Simulation summary

Formula & Space group & Case & Theory & Remark & Substitution energy [eV] \\
\hline
Nb$_2$Pt$_9$Al & P4/mmm & Zn substituting for Pt (site 3 of 4), 1-in-18 replacement & GGA-PBEsol & - & 1.11 \\
Sr2SnO4 & Cmce & Cd substituting for Sr, 1 in 8 & SCAN+rVV10 & doubtful: it includes the strain energy of another functional's geometry & 4.63 \\
NbMo$_3$Se$_7$Te & P1 & Al substituting for Mo (next to 5 Se and 1 Te), 1-in-6 replacement & rVV10 & - & 2.07 \\
SrCu3O4 & Pm-3n & Ga substituting for Cu, 1 in 12 & HSE06 hybrid DFT & - & -2.36 \\
Mg$_2$TiGa & P4/mmm & Ta substituting for Ti, 1-in-8 replacement & optB88-vdW & doubtful: it includes the strain energy of another functional's geometry & 0.75 \\
delafossite YCuO2 & R-3m & In substituting for Cu, 1 in 13 & SG4 & - & 0.37 \\
MgV$_2$P$_2$O$_{10}$ & C2/m & Cr substituting for vanadium, 1-in-6 replacement & r²SCAN+rVV10 & doubtful: it includes the strain energy of another functional's geometry & 2.10 \\
Sr2AuZn5 & P21/m & Pt substituting for Au, 1 in 4 & PET-MAD-S 1.6 (machine-learned potential) & - & -0.28 \\
orthorhombic CaZrO$_3$ & - & Si substituting for O (3-fold site), 1-in-24 replacement & r²SCAN+rVV10 & - & 11.28 \\
Sc$_2$Ni$_6$B & Fm$\bar{3}$m & Ga substituting for B, 1-in-4 replacement & PET-OMat-S (machine-learned potential) & - & 1.45 \\
Mg2Mo3O8 & P63mc & In substituting for Mg (6-fold site), 1 in 4 & r2SCAN meta-GGA & doubtful: a label or description may not fit the structure that was computed & 3.01 \\
CaSi3 & I4/mmm & Al substituting for Si (site 2 of 2), 1 in 48 & r²SCAN+D3(BJ)-ATM & - & 0.01 \\
PbZnSe$_2$ & P6$_3$mc & Bi substituting for Pb, 1-in-8 replacement & HSE06 hybrid DFT & doubtful: it includes the strain energy of another functional's geometry & 1.39 \\
kagome metal KV$_3$Sb$_5$ & - & Si substituting for Sb (3-fold site), 1-in-15 replacement & r2SCAN meta-GGA & - & 0.40 \\
SnGeTe$_3$ & - & Al substituting for Ge in a sheet, 1-in-6 replacement & MS1 & doubtful: it includes the strain energy of another functional's geometry & -0.64 \\
half-Heusler ZrNiGe & F-43m & P substituting for Ge, 1 in 8 & DFT-LDA & doubtful: it includes the strain energy of another functional's geometry & -0.27 \\